Simulation summary

Calculations on 2H-silicon carbide (P6_3mc) with DFT (PBE) (remark: doubtful: it includes the strain energy of another functional's geometry) yield an energy relative to the R3m structure of 2.74 meV/atom.